Simulation summary

Calculations on the (202̄3) surface plane of hexagonal NbCr₂GaC₂ (P6₃/mmc) with r²SCAN yield a surface energy of 2.10 J/m2.

Calculations on hexagonal La₃CuS₅ (P6₃/mcm) with HSE yield a calculated band gap of 1.60 eV.

Calculations on monoclinic LiCuFeNbO₅ (C2) with r²SCAN yield a volume of 11.7 Å³/atom.

Calculations on NdCo3Ga2 (Cmmm) with r²SCAN (remark: 4f moments left out) yield a largest atomic moment of 1.55 μB, a magnetisation of 0.00 T, a size of the spin polarisation at Fermi level of 0.00 % and a lead of parallel spins over the best other order of -19 meV per magnetic atom.

Calculations on monoclinic Ni₄Ge₃Si (P2₁/m) with r²SCAN yield a bulk modulus of 156 GPa.

Calculations on monoclinic La₂FeS₄ (C2/m) with r²SCAN+rVV10 yield a largest atomic moment of 3.25 μB, a magnetisation of 0.00 T and a lead of parallel spins over the best other order of -42 meV per magnetic atom.

Calculations on triclinic NaReSiO₆ (P1̄) with r²SCAN+rVV10 yield a density of 4.26 g/cm³, an energy above competing phases of 41 meV/atom and a cohesive energy of 5.76 eV/atom.

Measurements on InSe (rhombohedral, R3m) find a density of 5.59 g/cm³. Calculations on tetragonal InSe (I4/mmm) with r²SCAN yield a density of 6.43 g/cm³, an energy above competing phases of 76 meV/atom, a cohesive energy of 3.07 eV/atom and a states at Fermi level of 0.04 per eV per atom.